DFT results

CaSn2Br6 (R-3m), on the lattice of CaPb2Br6; HSE06; calculated smallest direct gap 2.991 eV
InGaAlN3 (P3m1, No. 156), -2% biaxial strain in the (11-20) plane; B1WC; calculated smallest direct gap 1.984 eV
MnRe3Ga4Si4 (I4mm, No. 107); HSE06; calculated smallest direct gap 1.209 eV
GePb2Te3 (P-3m1), at 2 GPa; CAM-B3LYP; calculated smallest direct gap 3.235 eV